With r²SCAN shifted to the HSE06 gap, we obtain for Gd2TiO5 (gadolinium titanium oxide) (space group P21/c, #14) a n∞ of 1.98, an ε∞ of 3.92, a 589 nm refractive index of 2.02, a birefringence Δn at long wavelengths of 0.109, a refractive-index anisotropy at 589 nm of 0.117 and an Abbe number (νd) of 39.
Calculations on Ta3W3B4 (space group Amm2) with r²SCAN yield an atomic volume of 12.0 Å^3/atom.
With r²SCAN, we obtain for LaIrSi (lanthanum iridium silicide) (space group P63/mmc, #194) a ρ × λ (worst axis) of 16.9 ×10⁻¹⁶ Ω m².
Calculations on LiY3SiS7 (space group P63, #173) with r²SCAN shifted to the HSE06 gap yield an ordinary-ray index of refraction at a wavelength of 589 nm of 2.62 and an index of refraction along c at a wavelength of 589 nm of 2.63.
Calculations on intermetallic MoNiRh2 (space group Pmmn, #59) with r²SCAN yield a Mo 4d PDOS at EF (states/eV/Mo atom) of 0.58, a Ni 3d PDOS at EF (states/eV/Ni atom) of 0.88 and a Rh 4d PDOS at EF (states/eV/Rh atom) of 0.58.
Calculations on Sr2Zn6Ge3 (strontium zinc germanide) (space group P-62m, #189) with r²SCAN yield a shear elastic modulus of 44.2 GPa, a Young's modulus of 107 GPa, a Poisson's ratio of 0.22, a D_calc of 5.97 g/cm³, a bulk modulus of elasticity of 63.2 GPa and an elastic anisotropy index Aᵁ of 0.13.
Calculations on Zn2(TeO3)Br2 (space group Pccn) with r²SCAN+rVV10 yield a mean net atomic charge of Zn from Bader analysis of 1.27 e, a mean net atomic charge of Te from Bader analysis of 2.32 e, a mean net atomic charge of Br from Bader analysis of -0.58 e and a mean net atomic charge of O from Bader analysis of -1.23 e.
Calculations on intermetallic MgPd2Zn2 (space group C2/m, #12) with r²SCAN yield a Vzz at the Mg nucleus of 1.49 ×10²¹ V/m², a Mg-site field-gradient asymmetry parameter of 0.15, a size of the Mg NMR quadrupolar coupling CQ of 7.17 MHz, a position of the highest-frequency peak in the magnesium NQR spectrum of 2.14 MHz, a Vzz at the Pd nucleus of -6.96 ×10²¹ V/m² and a Pd-site field-gradient asymmetry parameter of 0.05.
Calculations on AuNb2Se6 (gold niobium selenide) (space group C2/m, #12) with r²SCAN+rVV10 yield an ε″ (interband, 0.5 eV) of 16, an ε″ (interband, 0.75 eV) of 13, an ε″ (interband, 1 eV) of 11, an ε″ (interband, 1.25 eV) of 7.3, an ε″ (interband, 1.5 eV) of 5.9 and an ε″ (interband, 2 eV) of 9.3.
Calculations on KSr2RuO5 (space group Immm) with r²SCAN yield a size of the Sr NMR quadrupolar coupling CQ of 32.5 MHz, a position of the highest-frequency peak in the strontium NQR spectrum of 5.17 MHz, a Vzz at the Ru nucleus of 8.37 ×10²¹ V/m², a Ru-site field-gradient asymmetry parameter of 0.33, a size of the Ru NMR quadrupolar coupling CQ of 93.1 MHz and a position of the highest-frequency peak in the ruthenium NQR spectrum of 27.4 MHz.
With r²SCAN+U shifted to the HSE06 gap, we obtain for AcFePoO6 (space group P-31c, #163) a theoretical absorption onset relative to the band gap of 0.33 eV, a direct absorption edge (α = 10 μm⁻¹) of 3.88 eV, a direct contribution to the absorption coefficient at 589 nm of 0.00 per μm and an ideal solar cell efficiency for a 0.5 μm thick absorber with direct absorption only of 4.9 %.
Calculations on HoTm5N6 (space group C2/m) with r²SCAN shifted to the HSE06 gap (remark: 4f levels left out) yield a theoretical absorption onset relative to the band gap of 0.54 eV, a direct absorption edge (α = 10 μm⁻¹) of 1.61 eV, a direct contribution to the absorption coefficient at 589 nm of 19 per μm and an ideal solar cell efficiency for a 0.5 μm thick absorber with direct absorption only of 17.6 %.
With r²SCAN+U, we obtain for RbPuSnCl6 (space group P312) a magnetic moment per atom of 0.56 μB per atom.
Calculations on Zr6RuBr15 (zirconium ruthenium bromide) (space group Im-3m, #229) with r²SCAN+rVV10 yield a NN Zr–Ru separation of 2.56 angstrom and a NN Zr–Br separation of 2.70 angstrom.
Calculations on SrZnSb2 (space group I4/mmm) with r²SCAN+rVV10 yield an ε″ (interband, 3 eV) of 23 and an ε″ (interband, 5 eV) of 9.6.
With r²SCAN+rVV10 shifted to the HSE06 gap, we obtain for Tl6HgBr8 (space group R-3) a direct absorption edge (α = 1 μm⁻¹) of 2.82 eV, a theoretical absorption onset relative to the band gap of 0.19 eV, a direct absorption edge (α = 10 μm⁻¹) of 3.05 eV, a direct contribution to the absorption coefficient at 589 nm of 0.00 per μm and an ideal solar cell efficiency for a 0.5 μm thick absorber with direct absorption only of 6.2 %.
Calculations on K3Ce(PO4)2 (space group P21/m, #11) with r²SCAN+U yield a Ce magnetic moment of 0.95 μB.
With r²SCAN+U, we obtain for Ba2MgFe2B2P4O18 (space group P1, #1) a magnetic moment per atom of 0.00 μB per atom.
With r²SCAN, we obtain for intermetallic ScFe2Pt9 (space group P4/mmm, #123) a shear elastic modulus of 95.7 GPa, a Young's modulus of 253 GPa, a Poisson's ratio of 0.32, a D_calc of 17.6 g/cm³, a bulk modulus of elasticity of 238 GPa and an elastic anisotropy index Aᵁ of 0.37.
Calculations on Ca2PtZn6 (space group P-3m1) with r²SCAN yield a dNN(Zn–Zn) of 2.59 angstrom, a NN Pt–Zn separation of 2.62 angstrom and a NN Ca–Zn separation of 3.04 angstrom.
Calculations on AgBiS2 (silver bismuth sulfide) (space group R-3m, #166) with r²SCAN yield a Vzz at the S nucleus of -0.33 ×10²¹ V/m², a S-site field-gradient asymmetry parameter of 0.00, a size of the S NMR quadrupolar coupling CQ of 0.560 MHz and a position of the highest-frequency peak in the sulfur NQR spectrum of 0.280 MHz.
Calculations on Rb2UCl5F (space group Cm, #8) with r²SCAN+U yield a Vzz at the F nucleus of 1.48 ×10²¹ V/m² and a F-site field-gradient asymmetry parameter of 0.13.
Calculations on intermetallic Sc3Au2Zn (space group P-3m1, #164) with r²SCAN yield a L* of 68, an a* value of 5, a b* value of 4 and a chroma (C*ab) of 6.
Calculations on Cs6AlSb3 (cesium aluminum antimonide) (space group P21/m, #11) with r²SCAN+rVV10 yield an electron occupation of the 5p subshell per cesium atom of 6.0, a band center ε_5p − E_VBM of occupied Cs states of -9.93 eV, an electron occupation of the 3p subshell per aluminum atom of 2.0, an electron occupation of the 5s subshell per antimony atom of 1.7, a band center ε_5s − E_VBM of occupied Sb states of -7.99 eV and an electron occupation of the 5p subshell per antimony atom of 4.5.
With r²SCAN, we obtain for intermetallic Sc2RhGa5 (space group I4/mmm, #139) a bandwidth of hyperbolic dispersion of 0.00 eV and an avg. Im ε_inter for λ from 800 to 2500 nm of 45.
Calculations on C9H15NO7 (space group P21, #4) with r²SCAN+rVV10 yield an electron effective mass along a of 1.8 m_e, an electron effective mass along [010] of 2.5 m_e and an out-of-plane (⊥ ab) electron effective mass m* of 40 m_e.
With r²SCAN, we obtain for Y2Pd3AuSi4 (yttrium palladium gold silicide) (space group P-4m2, #115) a DOS at EF of 0.34 per eV per atom.
Calculations on intermetallic Sr3AgGa (space group Cmcm, #63) with r²SCAN+rVV10 yield a single-crystal elastic constant C44 of 14.6 GPa, a single-crystal elastic constant C55 of 12.6 GPa and a single-crystal elastic constant C66 of 13.4 GPa.
With HSE, we obtain for C30H48O2 (space group P-1) a theoretical energy band gap of 3.84 eV.
With r²SCAN, we obtain for intermetallic LaY2Al6 (space group P6/mmm, #191) a shear elastic modulus of 56.8 GPa, a Young's modulus of 135 GPa, a Poisson's ratio of 0.19, a D_calc of 3.99 g/cm³, a bulk modulus of elasticity of 66.2 GPa and an elastic anisotropy index Aᵁ of 1.3.
With r²SCAN, we obtain for intermetallic TaRuRhIn (space group F-43m, #216) a ΔEf of -0.42 eV per atom.
With r²SCAN, we obtain for V3Ru3Si2 (vanadium ruthenium silicide) (space group R3m, #160) a mean Bader atomic volume of vanadium of 9.6 Å³, a mean Bader atomic volume of ruthenium of 16.3 Å³ and a mean Bader atomic volume of silicon of 12.4 Å³.